{"compound": "CoAl", "space_group": "Pm-3m", "system": "free-standing (110) nanofilm (thickness 0.8 nm), 4 atomic layers, with 8.9 F atoms/nm² adsorbed in an ordered layer on the top face", "method": "PBEsol", "height of F above the film's highest atom [Å]": 1.21, "shortest distance from adsorbed F to Al [Å]": 1.98, "shortest distance from adsorbed F to Co [Å]": 2.09}
{"compound": "Rh", "space_group": "Fm-3m", "system": "free-standing (111) nanofilm (thickness 1.76 nm), 8 atomic layers, with 8 F atoms/nm² adsorbed in an ordered layer on the top face", "method": "r2SCAN", "height of F above the film's highest atom [Å]": 1.61, "shortest distance from adsorbed F to Rh [Å]": 2.09}